{"compound": "interstitial titanium near the Si(001)/SiO2 interface (model 2)", "system": "1.0 Å into the Si from interface 1, bonded to 3 O + 1 Si at charge +2, bonded to 3 O + 1 Si at charge -1, Fermi level at the VBM of Si, against hcp Ti", "method": "r2SCAN", "remark": "one site in one model; not converged with the cell's size; not checked against measurements", "formation energy of the +2 charge state [eV]": 0.32}
{"compound": "metal-insulator-metal stack (amorphous HfO2, Ti3AlC(001) electrodes)", "system": "N on O's site (1.6 Å into the amorphous HfO2 from the electrode's outer plane; nearest its centre are N at 0.0 Å, Al at 1.8 Å and Hf at 2.0 Å) in a stack", "method": "PBEsol on r²SCAN geometries", "remark": "atoms' shifts narrowly missed their lab check; one small model of the interface; the stack's own moments are left out", "defect-induced initial-state O 1s core-level shift for one atom 2.9 Å from the defect center [eV]": -0.05, "defect-induced initial-state O 1s core-level shift for one atom 3.0 Å from the defect center [eV]": -0.04, "defect-induced ΔEB(O 1s) (initial state, averaged over 2 atoms 3.2 Å from the defect center) [eV]": -0.09, "defect-induced initial-state O 1s core-level shift for one atom 3.4 Å from the defect center [eV]": -0.11, "defect-induced initial-state Ti 2p core-level shift for one atom 3.5 Å from the defect center [eV]": 0.02, "defect-induced initial-state Hf 4f core-level shift for one atom 3.7 Å from the defect center [eV]": -0.02}